Crystal & Space group & Case & Theory & Ratio of the best direction's lattice thermal conductivity to the worst's at 300 K by the Boltzmann equation in r2SCAN+U, with one element's mass changed & Mean width of the phonons, as a share of their frequency, at 300 K by the Boltzmann equation in r2SCAN+U, with one element's mass changed [%] & Share of the lattice thermal conductivity that is tunnelling between modes at 300 K by the Boltzmann equation in r2SCAN+U, with one element's mass changed [%] & Share of the heat-carrying phonons' scattering that is by four-phonon collisions at 300 K by the Boltzmann equation in r2SCAN+U, with one element's mass changed [%] & Free path beyond which half of the heat is carried at 300 K by the Boltzmann equation in r2SCAN+U, with one element's mass changed [nm] \\
\hline
Mg$_2$VCl$_6$ & C2/m, monoclinic & temperature: 300, mass of: V, mass: 24.3 & Boltzmann equation in r²SCAN+U+rVV10, with V's mass set to 24.3 & 9.08 & 1.60 & 3.00 & 8.0 & 21.0 \\
Ca2VCl6 & C2/m & temperature: 300, mass of: V, mass: 24.3 & Boltzmann equation in r²SCAN+U+rVV10, with V's mass set to 24.3 & 7.05 & 2.60 & 4.00 & 16.0 & 15.1 \\